First-principles data

| compound | space group | case | measured | method | result |
|---|---|---|---|---|---|
| HfWTi2O8 | No. 6 | +1% (001) biaxial strain, out-of-plane dimension fixed | - | PBEsol | calculated band gap Eg 0.00 eV |
| InS | No. 12 | - | InS (Pnnm): formation enthalpy -140.6 kJ/mol (298 K) | PBE+D3(BJ) | E_form -0.61 eV per atom |